| compound | symmetry | case | functional | remark | result |
|---|---|---|---|---|---|
| Au2InPd7Sn2 | Cm | - | SCAN+rVV10 | - | density of states N(E) averaged over approximately E$_{F}$ ± 0.4 eV 0.416 states/eV per atom |
| calcium platinum rhodium silicide Ca$_{2}$PtRhSi$_{2}$ | P2$_{1}$/m, #11 | +0.75% biaxial strain in the (001) plane | r2SCAN | - | density of states N(E) averaged over approximately E$_{F}$ ± 0.4 eV 0.516 states/eV per atom; strain energy 0.748 meV atom⁻¹; average of the two in-plane principal stresses (tension taken as positive) 0.888 GPa |
| Ta-Ru-Cu-Pt compound TaRuCu$_{3}$Pt | Cc, #9 | - | HISS | - | density of states N(E) averaged over approximately E$_{F}$ ± 0.4 eV 0.501 states/eV per atom |
| cobalt rhodium sulfide CoRh$_{2}$S$_{4}$ | Fd-3m, #227 | - | r2SCAN | - | density of states N(E) averaged over approximately E$_{F}$ ± 0.4 eV 0.572 states/eV per atom |
| FeCuSi | Cmcm | at 16 GPa | HSE06 | - | density of states N(E) averaged over approximately E$_{F}$ ± 0.4 eV 0.237 states/eV per atom; maximum local spin moment 2.492 μ_B |
| ordered W$_{0.75}$Mo$_{0.25}$Si$_{2}$ | Cmmm, #65 | - | TPSS | - | density of states N(E) averaged over approximately E$_{F}$ ± 0.4 eV 0.126 states/eV per atom |
| magnesium copper zinc phosphide Mg$_{3}$Cu$_{2}$Zn$_{2}$P$_{4}$ | P-3m1, #164 | -1.6% uniaxial strain along [11-20] | MVS | - | density of states N(E) averaged over approximately E$_{F}$ ± 0.4 eV 0.040 states/eV per atom |
| Y2FeCoGe4 | C2 | Amm2 order | r2SCAN | - | density of states N(E) averaged over approximately E$_{F}$ ± 0.4 eV 0.693 states/eV per atom |
| GePb$_{7}$Sn$_{8}$ | P-4, #81 | at 0.5 GPa | PBEsol | - | density of states N(E) averaged over approximately E$_{F}$ ± 0.4 eV 0.199 states/eV per atom |
| calcium cobalt copper oxide Ca$_{2}$CoCuO$_{4}$ | Immm, #71 | Immm order with 100% unlike pairs | HSEsol | - | density of states N(E) averaged over approximately E$_{F}$ ± 0.4 eV 0.069 states/eV per atom; spin polarization P close to the Fermi level -97.45 %; maximum local spin moment 2.576 μ_B |
| hafnium chromium aluminum carbide HfCr$_{2}$AlC$_{2}$ | P6$_{3}$/mmc, #194 | - | r2SCAN | - | density of states N(E) averaged over approximately E$_{F}$ ± 0.4 eV 0.410 states/eV per atom; spin polarization P close to the Fermi level 42.94 %; G$_{H}$ 108.7 GPa; VRH-averaged elastic modulus E 264.1 GPa; elastic modulus C$_{11}$ 323.7 GPa; elastic modulus C$_{12}$ 93.02 GPa |
| Mn3B | I-42m | - | PBEsol | - | density of states N(E) averaged over approximately E$_{F}$ ± 0.4 eV 1.159 states/eV per atom |
| Ag2FeCuP2O8 | P-4 | on the lattice of Ag2FeCuAs2O8 | PBEsol | doubtful | density of states N(E) averaged over approximately E$_{F}$ ± 0.4 eV 0.234 states/eV per atom; spin polarization P close to the Fermi level -85.55 % |
| CoRhNi10 | I4/mmm | - | r2SCAN | - | density of states N(E) averaged over approximately E$_{F}$ ± 0.4 eV 1.067 states/eV per atom; spin polarization P close to the Fermi level -74.14 %; maximum local spin moment 2.117 μ_B |
| C$_{3}$Ge$_{4}$PbTa$_{6}$ | R3m, #160 | - | r2SCAN | - | density of states N(E) averaged over approximately E$_{F}$ ± 0.4 eV 0.664 states/eV per atom |
| Fe-Pt-Al compound Fe$_{3}$Pt$_{12}$Al | P4/mmm, #123 | +0.75% biaxial strain in the (001) plane | r2SCAN | - | density of states N(E) averaged over approximately E$_{F}$ ± 0.4 eV 0.666 states/eV per atom; spin polarization P close to the Fermi level -1.72 %; maximum local spin moment 3.553 μ_B |